Crystal  Space group  Method  Result
Sc4FePd3  P4/mmm  r2SCAN  electrons per atom (filled shells, Sc 3d) 1.8; band centre from the Fermi level (filled shells, Sc 3d) -2.13 eV; electrons per atom (filled shells, Fe 3d) 6.9; band centre from the Fermi level (filled shells, Fe 3d) -1.81 eV; electrons per atom (filled shells, Pd 4d) 9.3; band centre from the Fermi level (filled shells, Pd 4d) -3.73 eV
Pd4As3Se5  R3  r2SCAN  electrons per atom (filled shells, Pd 4d) 9.0; band centre from the Fermi level (filled shells, Pd 4d) -3.71 eV; electrons per atom (filled shells, As 4s) 1.8; band centre from the Fermi level (filled shells, As 4s) -11.10 eV; electrons per atom (filled shells, As 4p) 3.2; band centre from the Fermi level (filled shells, As 4p) -3.99 eV
NaScNb(PO4)3  R3c  r2SCAN  electrons per atom (filled shells, Sc 3d) 1.2; band centre from the valence band top (filled shells, Sc 3d) -3.51 eV; electrons per atom (filled shells, Nb 4d) 2.5; band centre from the valence band top (filled shells, Nb 4d) -4.83 eV; electrons per atom (filled shells, P 3p) 1.0; band centre from the valence band top (filled shells, P 3p) -5.14 eV
Ba3InRhO6  R-3c  r2SCAN  electrons per atom (filled shells, Ba 5p) 5.8; band centre from the valence band top (filled shells, Ba 5p) -11.83 eV; electrons per atom (filled shells, In 5s) 0.6; band centre from the valence band top (filled shells, In 5s) -5.52 eV; electrons per atom (filled shells, In 5p) 0.8; band centre from the valence band top (filled shells, In 5p) -3.64 eV
C20H15ClN2O  P-1  r2SCAN+rVV10  electrons per atom (filled shells, N 2p) 3.5; band centre from the valence band top (filled shells, N 2p) -6.12 eV; electrons per atom (filled shells, Cl 3p) 5.7; band centre from the valence band top (filled shells, Cl 3p) -0.80 eV
Zr3Co2Ga4  C2/m  r2SCAN  electrons per atom (filled shells, Ga 4p) 2.4; band centre from the Fermi level (filled shells, Ga 4p) -2.70 eV
PuTcB2  Pnma  r2SCAN  electrons per atom (filled shells, Pu 6d) 2.5; band centre from the Fermi level (filled shells, Pu 6d) -3.17 eV; electrons per atom (filled shells, Pu 5f) 5.2; band centre from the Fermi level (filled shells, Pu 5f) -1.24 eV; electrons per atom (filled shells, Tc 4d) 5.9; band centre from the Fermi level (filled shells, Tc 4d) -2.43 eV
sodium hydride  Fm-3m  r2SCAN  electrons per atom (filled shells, H 1s) 1.6; band centre from the valence band top (filled shells, H 1s) -0.81 eV
Ni12AlSn3  P4/mmm  r2SCAN  electrons per atom (filled shells, Sn 5p) 2.9; band centre from the Fermi level (filled shells, Sn 5p) -4.55 eV
Au4In3Sb  Pmm2  r2SCAN  electrons per atom (filled shells, Sb 5s) 1.8; band centre from the Fermi level (filled shells, Sb 5s) -9.26 eV; electrons per atom (filled shells, Sb 5p) 3.3; band centre from the Fermi level (filled shells, Sb 5p) -3.69 eV
C20H10F2N2O2  P21/c  r2SCAN+rVV10  electrons per atom (filled shells, C 2p) 2.6; band centre from the valence band top (filled shells, C 2p) -5.68 eV; electrons per atom (filled shells, H 1s) 0.6; band centre from the valence band top (filled shells, H 1s) -6.82 eV; electrons per atom (filled shells, O 2p) 4.6; band centre from the valence band top (filled shells, O 2p) -3.70 eV
Fe2Pd8In  C2/m  r2SCAN  electrons per atom (filled shells, Fe 3d) 6.3; band centre from the Fermi level (filled shells, Fe 3d) -3.96 eV; electrons per atom (filled shells, Pd 4d) 9.3; band centre from the Fermi level (filled shells, Pd 4d) -2.88 eV; electrons per atom (filled shells, In 5s) 1.1; band centre from the Fermi level (filled shells, In 5s) -6.29 eV